Calculated properties

The etch step CHF3(g) → CF2 (near the surface, with no covalent bond to it) + F (on 1 Hf) + H (on 1 O) (CHF3 breaking its C-F bond) on bare amorphous HfO2 (1.19 nm² cell) was studied in RPBE//r²SCAN+rVV10 (remark: not checked against measurements; one patch of a glass that a learned potential made), where its Ea from the adsorbed state equals 0.60 eV, its ΔETS (relative to the separated reactants) equals 0.44 eV and its activation energy of the reverse reaction equals 0.33 eV.
Within optB88-vdW//r²SCAN+rVV10, the reaction N-H* + Ru(cymene)(chd) → N-Ru(chd)(cymene·H)* (Ru(cymene)(chd) = (1,3-cyclohexadiene)(p-cymene)ruthenium) on a-Si3N4 with 4.3 NH2/nm² and 4.3 NH/nm² (1.16 nm² surface unit cell) (remark: r2SCAN+rVV10 missed its lab check on barriers; a lower path may exist; crowded by its periodic images; its edge-sharing tetrahedra may be unusually reactive; one patch of a glass that a learned potential made; the saddle may be that of another motion; the slab has a lower form) is found to have an activation barrier relative to the adsorbed state of 1.60 eV and a saddle-point energy relative to the isolated reactants of 0.39 eV.
The etch step (*Si)GeHCl2 + HCl(g) → *SiH + GeHCl3(g) (HCl breaking the last Ge-Si back bond) on Si(111):H (1 H per top Si) (1.15 nm² supercell) was studied in rev-vdW-DF2//r²SCAN+rVV10 (remark: r2SCAN+rVV10 missed its lab check on barriers), where its Ea (from the adsorbed state) equals 1.88 eV, its ΔETS vs. isolated reactants equals 1.63 eV and its backward activation energy Ea,b (adsorbed products as reference) equals 1.88 eV.
The etch step *AlF + *N + HF(g) + H2O(g) → *AlF-F + *N-H + H2O(g) (HF splitting its H-F bond over AlF and N, with H2O as the proton's relay) on AlN(10-10) surface passivated with one fluorine atom on every top-layer aluminum and one hydrogen atom on every top-layer nitrogen (0.93 nm² supercell) was studied in r²SCAN+rVV10 (remark: not checked against measurements), where its Ea (from the adsorbed state) equals 2.21 eV, its ΔETS vs. isolated reactants equals 0.95 eV and its backward activation energy Ea,b (adsorbed products as reference) equals 0.31 eV.
The etch step (*O)3SiF + CF4(g) → (*O)2SiF2 + *OCF3 (CF4 breaking the Si-O back bond) on α-cristobalite SiO2(101) with 4.9 F per nm² (1.63 nm² cell) was studied in HSE06-D3(BJ)//r²SCAN+rVV10 (remark: r2SCAN+rVV10 missed its lab check on barriers), where its Ea (from the adsorbed state) equals 3.70 eV, its ΔETS vs. isolated reactants equals 3.56 eV, its reverse barrier height equals 2.92 eV and its overall reaction barrier, taken as the greatest climb from any state to one after it equals 3.70 eV.
Within r²SCAN+rVV10, the reaction WF6 → WF5* + F* on bare Co(0001) surface (0.84 nm² surface unit cell) (remark: this method missed its lab check on barriers; a higher saddle may lie on the way) is found to have an activation barrier relative to the adsorbed state of 0.09 eV and a saddle-point energy relative to the isolated reactants of -0.73 eV.
The reaction Ru(dmpd)2 → C14H21Ru* + H* (by C-H scission; Ru(dmpd)2 = bis(2,4-dimethylpentadienyl)ruthenium) on bare Mo(110) surface (1.12 nm² surface unit cell) was studied in rev-vdW-DF2//r²SCAN+rVV10 (remark: r2SCAN+rVV10 missed its lab check on barriers; the adsorbed molecule has a nearly broken bond), where its activation barrier relative to the adsorbed state equals 0.28 eV.
The reaction C2H2(g) → C2H2* (addition to dangling bonds; one C atom bonds to the bare site) at a bare Si atom on 4H-polytype SiC(0001) otherwise covered by H (H bonded to a neighbouring Si, A = 0.98 nm² per cell) was studied in HSE06-D3(BJ)//r²SCAN+rVV10 (remark: r2SCAN+rVV10 missed its lab check on barriers), where its Ea from the adsorbed state equals 0.06 eV, its energy of the transition state above the separated reactants equals -0.15 eV, its activation energy of the reverse reaction equals 1.29 eV and its effective energy barrier (largest climb from any state to any later state on the path) equals 0.06 eV.
The reaction HCOOH → O2CH* + H* (by O-H scission) on amorphous Al2O3 with 7.2 OH per 100 Å² of surface (1.11 nm² surface unit cell) was studied in HSE06-D3(BJ)//r²SCAN+rVV10 (remark: r2SCAN+rVV10 missed its lab check on barriers; includes a surface proton's move; one patch of a glass that a learned potential made; the slab has a lower form), where its activation barrier relative to the adsorbed state equals 0.30 eV.
The reaction SiPh(OMe)3 → C9H13O3Si* + H* (by C-H scission; SiPh(OMe)3 = trimethoxy(phenyl)silane) on bare W(110) surface (1.13 nm² surface unit cell) was studied in r²SCAN+rVV10 (remark: this method missed its lab check on barriers; crowded by its periodic images), where its activation barrier relative to the adsorbed state equals 0.94 eV and its saddle-point energy relative to the isolated reactants equals -3.77 eV.
Within rev-vdW-DF2//r²SCAN+rVV10, the reaction H2(g) + CH3* → H* + CH4(g) (exchange with a surface group; the molecule's H atom bonds to the surface group's C atom, and the rest of the molecule stays on the surface) at a surface In atom on otherwise hydrogen-covered InN(0001) surface (0.75 ML H coverage, H on an adjacent In, 1.30 nm² surface cell) (remark: not checked against measurements) is found to have an Ea from the adsorbed state of 0.95 eV, an energy of the transition state above the separated reactants of 0.81 eV, an energy barrier of the reverse surface reaction, from adsorbed products of 1.30 eV and an overall activation energy, largest rise from any state to a later one, with desorption included of 0.95 eV.
The reaction F* + H* → HF(g) (recombinative desorption) at the two atoms of one dimer (Ge-F and Ge-H) on otherwise unpassivated Si(001)-(2×1) (surface cell area 2.36 nm²) was studied in HSE06-D3(BJ)//r²SCAN+rVV10 (remark: r2SCAN+rVV10 missed its lab check on barriers), where its reaction barrier equals 1.76 eV and its energy barrier of the reverse surface reaction, from adsorbed products equals 0.55 eV.